Calculated properties

gamma-TiCu (P4/nmm), (100) surface plane, 9.4 Å thick by DFT (PBE) → surface energy 2.0 J/m2
Al2NP (P3m1), (11-20) surface plane, 3.5 Å thick by DFT (PBEsol) → ionization energy 5.7 eV
CdHgS2, thin film exposing the (11-20) face, ~8 Å slab cut parallel to the {110} planes of the cubic parent structure by DFT (PBE) → electron affinity 4.7 eV
α-zirconium nitride iodide (Pmmn), free-standing 2D crystal, layer count 1 by PBE+D3(BJ) → theoretical band gap 1.4 eV
ZnInAlS4 (R3m) by DFT (PBE) → lattice constant a 3.953 Å, lattice constant c 32.50 Å, density 3.800 g/cm³, mean distance to the nearest neighbour 2.407 Å, shortest distance between two atoms 2.284 Å
OsSbSe (P21/c), (010) surface plane, 6.3 Å thick by DFT (PBEsol) → electron affinity 4.6 eV
TiSnS3Se (Pm) by r²SCAN+rVV10 → density of states within about 0.2 eV of the Fermi level 0.125 states/eV per atom
ZrTiSi4 (Amm2), (010) surface plane, 7.2 Å thick by rVV10 (remark: doubtful: it includes the strain energy of another functional's geometry) → surface energy 2.0 J/m2
CrMoN2 (P-3m1) by r2SCAN meta-GGA → density of states within about 0.4 eV of the Fermi level 0.631 states/eV per atom
Mn2CuSn (Ama2), (100) surface plane, 6.4 Å thick by DFT-LDA → theoretical band gap 0.0 eV
monoclinic NaOH (P21/m), (010) surface, 10.1 Å film by HSE06@PBE → theoretical smallest direct gap 4.385 eV
Si2SnGe (P-4m2) by DFT (PBEsol) → bulk modulus 70 GPa